Crystal	Case	Method	Remark	Result
perovskite CaTiO3 with 2 Nd for Ca and 1 Ca vacancy in 8 formula units	lowest arrangement found, stress-free, space group Pmm2, pseudocubic axes a ≤ b ≤ c	r2SCAN+rVV10	not checked against measurements	length of lattice vector a 3.808 Å; unit-cell edge length b 3.818 Å; length of lattice vector c 3.861 Å; volume per formula unit 56.15 Å3
perovskite BaZrO3 with 2 Bi substituting for Ba and 1 Ba vacancy per 8 formula units	minimum-energy configuration among those sampled, fully optimized, P4mm symmetry, a ≤ b ≤ c in pseudocubic notation	r2SCAN+rVV10	not checked against measurements	length of lattice vector a 4.174 Å; unit-cell edge length b 4.174 Å; length of lattice vector c 4.189 Å; volume per formula unit 73.00 Å3; average cation–anion–cation bond angle between linked octahedra 166.6 °
layered hexagonal Al0.67Sc0.33N co-doped with 4.17 cat% Zn and 4.17 cat% Hf, held flat	zero stress, one Al28Sc16Hf2Zn2N48 special quasirandom structure (SQS)	r²SCAN	not checked against measurements	unit-cell dimension a 3.457 Å; unit-cell dimension along the c axis 4.334 Å
Pca2_1 HfO2:Sr with 3.12% Sr on the cation sublattice and 1.56% compensating plus 1.56% uncompensated V_O on the O sublattice	zero stress, one Hf31SrO62 special quasirandom structure (SQS)	DFT-LDA	not checked against measurements	unit-cell dimension a 5.189 Å; cell parameter b 4.977 Å; unit-cell dimension along the c axis 5.013 Å
yttrium-doped rocksalt ZnO, dopant site fraction 8.33%, compensating cation-vacancy site fraction 4.17%	zero stress, one Zn42Y4O48 special quasirandom structure (SQS)	r2SCAN+rVV10	not checked against measurements	unit-cell dimension a 4.309 Å
perovskite-phase SrTiO3 with Na occupying 4 of the Sr sites and Nb occupying 4 of the Ti sites in 8 formula units	one special quasirandom structure, stress-free, space group P1, pseudo-cubic axes ordered a ≤ b ≤ c	r2SCAN+rVV10	not checked against measurements	length of lattice vector a 3.867 Å; unit-cell edge length b 3.905 Å; length of lattice vector c 3.948 Å; volume per formula unit 59.62 Å3
layered hexagonal phase of GaN with an iron cation fraction of 4.17%, constrained to stay flat	zero stress, one Ga46Fe2N48 special quasirandom structure (SQS)	r2SCAN+rVV10	not checked against measurements	unit-cell dimension a 3.306 Å; unit-cell dimension along the c axis 4.692 Å
zinc blende ZnO with Li on 8.33% of the cation sites and compensating vacancies on 4.17% of the O sites	stress-free, one quasi-random Zn44Li4O46 cell	r²SCAN	not checked against measurements	unit-cell dimension a 4.559 Å
B1-phase Al0.67Sc0.33N with Mg occupying 4.17% and Hf occupying 4.17% of cation sites	zero stress, one Al28Sc16Hf2Mg2N48 special quasirandom structure (SQS)	DFT-LDA	not checked against measurements	unit-cell dimension a 4.211 Å
sphalerite-type Al0.67Sc0.33N with Ca and Ti occupying 8.33% and 8.33% of the cation sublattice, respectively	zero stress, one Al24Sc16Ti4Ca4N48 special quasirandom structure (SQS)	r²SCAN	not checked against measurements	unit-cell dimension a 4.626 Å
layered hexagonal AlN co-doped with 8.33 cat% Mg and 8.33 cat% Hf, held flat	in-plane lattice fixed to that of wurtzite (0001) at +2% biaxial strain, one Al40Mg4Hf4N48 special quasirandom structure	GGA-PBEsol	not checked against measurements	unit-cell dimension a 3.243 Å; unit-cell dimension along the c axis 4.368 Å
layered hexagonal GaN co-doped with 8.33 cat% Mg and 8.33 cat% Zr, held flat	in-plane lattice fixed to that of wurtzite (0001) at 0% biaxial strain, one Ga40Mg4Zr4N48 special quasirandom structure	DFT-LDA	not checked against measurements	unit-cell dimension a 3.207 Å; unit-cell dimension along the c axis 4.923 Å